First-principles data

DFT (r2SCAN) gives Bi2HgPuO8 [#65] a magnetization M of 0.00 μ_B/atom.